Simulation summary

gas-phase reaction Cr(C2H4)(CO)5 → Cr(C2H4)(CO)4 + CO
functional: PBE0-D3(BJ)
remark: this method missed its lab check
bond dissociation enthalpy at 298 K: 143.6 kJ mol⁻¹
ΔrS(298 K, 1 bar): 163 J/(mol K)

gas-phase reaction Ag(hfac)(PEt3) → Ag(hfac) + PEt3, hfac: hexafluoroacetylacetonato
functional: PBE0-D3(BJ)
remark: not checked against measurements
bond dissociation enthalpy at 298 K: 190.0 kJ mol⁻¹
ΔrS(298 K, 1 bar): 166 J/(mol K)

gas-phase reaction Fe(CO)4(NH3) → Fe(CO)4 + NH3
functional: r2SCAN-D4//PBE0-D3(BJ)
remark: this method missed its lab check; a ground state's spin is unsure
bond dissociation enthalpy at 298 K: 111.1 kJ mol⁻¹

the gas-phase reaction Zr(CH2Ph)(NMe2)3 → Zr(NMe2)3 + CH2Ph
functional: CCSD(T)//PBE0-D3(BJ)
remark: not checked against measurements
bond dissociation enthalpy at 298 K: 281.1 kJ mol⁻¹

gas-phase reaction NFCl2 → NFCl + Cl
functional: CCSD(T)//PBE0-D3(BJ)
remark: not checked against measurements
bond dissociation enthalpy at 298 K: 147.2 kJ mol⁻¹

gas-phase reaction ZrH(OMe)3 → Zr(OMe)3 + H
functional: r2SCAN-D4//PBE0-D3(BJ)
remark: not checked against measurements
bond dissociation enthalpy at 298 K: 300.1 kJ mol⁻¹

gas-phase reaction WF(OH)5 → WF(OH)4 + OH
functional: ωB97M(2)//PBE0-D3(BJ)
remark: not checked against measurements
bond dissociation enthalpy at 298 K: 341.6 kJ mol⁻¹

the gas-phase reaction SBr → S + Br
functional: PBE0-D3(BJ)
remark: not checked against measurements
bond dissociation enthalpy at 298 K: 255.0 kJ mol⁻¹
ΔrS(298 K, 1 bar): 98 J/(mol K)

gas-phase reaction Ge(OH) → Ge + OH
functional: CCSD(T)//PBE0-D3(BJ)
remark: not checked against measurements
bond dissociation enthalpy at 298 K: 401.1 kJ mol⁻¹

the gas-phase reaction ReEt(CO)5 → Re(CO)5 + Et
functional: ωB97M(2)//PBE0-D3(BJ)
bond dissociation enthalpy at 298 K: 232.3 kJ mol⁻¹

the gas-phase reaction Be(NEtMe)2 → Be(NEtMe) + NEtMe
functional: r2SCAN-D4//PBE0-D3(BJ)
remark: not checked against measurements
bond dissociation enthalpy at 298 K: 396.9 kJ mol⁻¹

gas-phase reaction PH2(NMe2) → PH2 + NMe2
functional: PBE0-D3(BJ)
remark: not checked against measurements
bond dissociation enthalpy at 298 K: 265.1 kJ mol⁻¹
ΔrS(298 K, 1 bar): 171 J/(mol K)

the gas-phase reaction WO(OEt)4 → WO(OEt)3 + OEt
functional: ωB97M(2)//PBE0-D3(BJ)
remark: not checked against measurements
bond dissociation enthalpy at 298 K: 373.7 kJ mol⁻¹

gas-phase reaction AlEt3(NHMe2) → AlEt3 + HNMe2
functional: ωB97M(2)//PBE0-D3(BJ)
remark: this method missed its lab check
bond dissociation enthalpy at 298 K: 117.8 kJ mol⁻¹

gas-phase reaction GeMe(NMe2)3 → Ge(NMe2)3 + Me
functional: CCSD(T)//PBE0-D3(BJ)
bond dissociation enthalpy at 298 K: 323.7 kJ mol⁻¹

gas-phase reaction GeH4 → GeH3 + H
functional: ωB97M(2)//PBE0-D3(BJ)
bond dissociation enthalpy at 298 K: 356.0 kJ mol⁻¹

the gas-phase reaction TiCl(OiPr)3 → TiCl(OiPr)2 + OiPr
functional: PBE0-D3(BJ)
remark: not checked against measurements
bond dissociation enthalpy at 298 K: 387.9 kJ mol⁻¹
ΔrS(298 K, 1 bar): 195 J/(mol K)

gas-phase reaction B(allyl)Me2 → BMe2 + allyl
functional: ωB97M-V//PBE0-D3(BJ)
remark: not checked against measurements
bond dissociation enthalpy at 298 K: 370.7 kJ mol⁻¹
reaction Gibbs energy, ΔrG, at T = 298 K and p = 1 bar: 320 kJ mol⁻¹
reaction Gibbs energy, ΔrG, at T = 500 K and p = 1 bar: 284 kJ mol⁻¹
reaction Gibbs energy, ΔrG, at T = 700 K and p = 1 bar: 247 kJ mol⁻¹

the gas-phase reaction Cr(CO)5(PH3) → Cr(CO)4(PH3) + CO
functional: PBE0-D3(BJ)
remark: this method missed its lab check
bond dissociation enthalpy at 298 K: 187.1 kJ mol⁻¹
ΔrS(298 K, 1 bar): 171 J/(mol K)

gas-phase reaction Ru(chd)(CO)3 → Ru(chd)(CO)2 + CO, chd: 1,3-cyclohexadiene
functional: r2SCAN-D4//PBE0-D3(BJ)
remark: this method missed its lab check
bond dissociation enthalpy at 298 K: 182.0 kJ mol⁻¹

gas-phase reaction CaCp2 → CaCp + Cp
functional: PBE0-D3(BJ)
remark: not checked against measurements
bond dissociation enthalpy at 298 K: 383.0 kJ mol⁻¹
ΔrS(298 K, 1 bar): 183 J/(mol K)

gas-phase reaction Zr(nPr)4 → Zr(nPr)3 + nPr
functional: PBE0-D3(BJ)
remark: not checked against measurements
bond dissociation enthalpy at 298 K: 283.0 kJ mol⁻¹
ΔrS(298 K, 1 bar): 195 J/(mol K)

the gas-phase reaction Al(iPr)3 → Al(iPr)2 + iPr
functional: ωB97M-V//PBE0-D3(BJ)
remark: not checked against measurements
bond dissociation enthalpy at 298 K: 304.0 kJ mol⁻¹
reaction Gibbs energy, ΔrG, at T = 298 K and p = 1 bar: 248 kJ mol⁻¹
reaction Gibbs energy, ΔrG, at T = 500 K and p = 1 bar: 208 kJ mol⁻¹
reaction Gibbs energy, ΔrG, at T = 700 K and p = 1 bar: 169 kJ mol⁻¹

gas-phase reaction VCl3(NMe2) → VCl3 + NMe2
functional: CCSD(T)//PBE0-D3(BJ)
remark: not checked against measurements; the program warned about an electronic state
bond dissociation enthalpy at 298 K: 309.6 kJ mol⁻¹